Crystal, Case, Theory, Remark, Result
gas-phase reaction SiCl(CH3)3 + SiF(OSiH3)3 → SiF(CH3)3 + SiCl(OSiH3)3, second reactant: a molecular model of a fluoride; surface modeled: silica, transition-state theory with Eckart tunneling on PBE0-D3(BJ)//ωB97X-D3(BJ), not checked against measurements, base-10 logarithm of the limiting high-pressure rate constant k∞ in cm³ molecule⁻¹ s⁻¹ at 100 °C -38.1; base-10 logarithm of the limiting high-pressure rate constant k∞ in cm³ molecule⁻¹ s⁻¹ at 200 °C -33.4; base-10 logarithm of the limiting high-pressure rate constant k∞ in cm³ molecule⁻¹ s⁻¹ at 300 °C -30.3; base-10 logarithm of the limiting high-pressure rate constant k∞ in cm³ molecule⁻¹ s⁻¹ at 400 °C -28.1
reduced-density amorphous InGaZnO4 (ρ = 5.53 g cm⁻³), "O atom (bonded to 1 In, 1 Ga and 2 Zn at 1.86 to 2.25 Å), defect-free, melt-quenched sample 6", r²SCAN with semicore states, "such values missed their lab check; a learned potential made the glass; the sign means little, as η is near 1", ¹⁷O NMR quadrupolar coupling parameter C_Q 3.05 MHz
zero-bias junction of FE ZrO2(111) (Pca2_1) with N-terminated MoN(0001) on both sides, "6 cation planes thick, NiAs-type MoN strained to fit the film, abrupt single-domain model, polarization counted from cubic fluorite, at the interface that the polarization points away from", r²SCAN+rVV10, not checked against measurements; an electrode reconstructed; the film became distorted at an interface, "distance between the film's outermost cation plane and the first electrode plane 2.48 Å; out-of-plane buckling of the electrode's atomic layer adjacent to the film 0.15 Å; electrode Bader charge (half nearest the interface) -1.85 e/nm²; avg. Bader charge, outermost film O -1.05 e; z(outermost O) − z(outermost cations) in the film (z pointing outward) 1.18 Å"
bare Ru(0001), "reaction HfCp2Cl2 → Hf(C5H5)2Cl* + Cl* (HfCp2Cl2 = dichlorobis(cyclopentadienyl)hafnium) at a full inhibitor layer of (dimethylamino)trimethylsilane (bound by SiMe3(NMe2) → SiC5H14N* + ½ H2; 1.9 per nm²), 1.57 nm² cell, gas at 10 Pa", transition-state theory on optB88-vdW//r²SCAN+rVV10, "not checked against measurements; a product has no bond to the surface, and might desorb; an unconfirmed saddle; other bonds change too; the inhibitors move aside, over an unknown barrier; the product can fall back, so it assumes a further step that takes 1 s; with estimated vibrations", "log10(r_net / s⁻¹) per site at 150 °C, competing reactions neglected -12.0; log10(r_net / s⁻¹) per site at 250 °C, competing reactions neglected -12.5; log10(r_net / s⁻¹) per site at 350 °C, competing reactions neglected -12.7"